| formula | symmetry | case | functional | remark | result | lab value |
|---|---|---|---|---|---|---|
| CuCa26S27 | I4/mmm | - | DFT-r2SCAN | - | enthalpy of formation -2.35 eV atom⁻¹ | - |
| Al2CO | Pmc21 | - | DFT-HSE06 | - | enthalpy of formation -1.34 eV atom⁻¹ | - |
| ScRuH | Pmma | (010) surface | DFT-r2SCAN | - | work function φ 2.68 eV | - |
| Ca2P2S6 | P21/c | - | r²SCAN+rVV10 | - | mean atomic volume 21.7 Å³ per atom | - |
| TlPtBa(111) surface | P4/nmm | - | DFT-r2SCAN | - | work function φ 2.89 eV | - |
| Mg3Au | P63/mmc | (10-11) surface | DFT-r2SCAN | - | surface energy σ 0.99 J/m² | - |
| Ir2KSb2 | I4/mmm | - | DFT-r2SCAN | - | net spin moment 0.00 μB per atom | - |
| NV⁻ in diamond, 0.8% ¹³C | - | - | Our DFT code (PBE, 216 sites) and PyCCE | - | ¹³C Fermi contact term at C1 119 MHz; number of nuclear quantum memories per colour centre 0.281; T2* 2.29 µs; T2^Hahn 1.22 ms | - |
| Ag(100)\|NiO\|NiO\|NiO at +1.3% strain | - | - | PBE+U | - | work function (WF) 3.64 eV; energy of ordering 68.4 meV; stress in the film 1.43 N/m; separation work 0.498 J/m² | - |
| perovskite potassium magnesium fluoride | - | - | DFT-HSE06 | - | calculated bandgap 9.61 eV | - |
| Na2SiTeO6 | P-1 | - | DFT-HSE06 | - | calculated Eg (direct) 4.55 eV | - |
| Zn5Mg2Ge4TeO18 | P3 | - | DFT-PBEsol | - | enthalpy of formation -1.72 eV atom⁻¹ | - |
| β-sodium azide | - | - | HSE06+D3 | - | enthalpy of formation -0.08 eV atom⁻¹ | formation enthalpy = 21 kJ/mol |
| IrCaSi3(101) surface | I4mm | - | DFT-r2SCAN | - | surface energy σ 1.21 J/m² | - |
| Ba2MgC6O6N6 | R-3 | - | DFT-r2SCAN | - | crystal density 3.83 g/cm^3; decomposition energy (negative if stable) 2 meV atom⁻¹; cohesive energy per atom 5.95 eV atom⁻¹ | - |
| Sr3MgTa2O9 (strontium magnesium tantalate) | P-3c1 | ion: O, by: vacancy, directions: 1 | a learned potential (on structures that it relaxed and DFT didn't) | - | MLIP energy barrier for oxygen migration via the vacancy mechanism 0.59 eV | - |
| Zn3S2Cl2 | Pmmm | - | DFT-HSE06 | - | calculated bandgap 4.08 eV | - |
| BaCN2 (barium cyanamide) | Pnnm | - | DFT-r2SCAN | - | mean atomic volume 19.4 Å³ per atom | - |
| Rh3BaB2 | P6/mmm | - | DFT-PBE | - | net spin moment 0.00 μB per atom | - |
| WB3 | P-3m1 | - | DFT-r2SCAN | - | crystal density 10.28 g/cm^3; decomposition energy (negative if stable) 19 meV atom⁻¹; cohesive energy per atom 6.93 eV atom⁻¹; total density of states (TDOS) at EF 0.08 per eV per atom | - |
| Pt/Ru(0001) | - | - | Our DFT code (PBE) | - | centre of gravity of the d band -2.70 eV; lowest ΔE for place exchange with the second layer 0.61 eV; deviation of OH above the scaling line 0.04 eV; η(ORR) 0.691 V | - |
| Ni4YKGe4(001) surface | P4/mmm | nonmagnetic calculation | DFT-r2SCAN | - | surface energy σ 0.49 J/m² | - |
| HfK2O3 | Pnma | - | DFT-HSE06 | - | mean atomic volume 17.9 Å³ per atom | - |
| 4H-SiC, doped with 10^18.6 cm⁻³ Al, grown at 2200 °C with anion share 1 and 10^−1 bar of hydrogen | - | - | VASP (PBEsol) | hydrogen from H2 or its compound with the anion, whichever gives it the lower chemical potential | decimal logarithm of the hole number density per cubic centimetre 17.91; log10 of the compensating charge density in e/cm³ 15.01; dopant chemical potential relative to saturation -1.53 eV | - |